First-principles data

formula & symmetry & method & remark & mixing enthalpy with respect to R3̄m Y₂SbTe and R3̄m Lu₂SbTe [meV atom⁻¹] \\
\hline
LuY₃Sb₂Te₂ & Cm & PET-OMAD-S (machine-learned potential) & doubtful: the reference from which the result counts may be unsound & 12.51 \\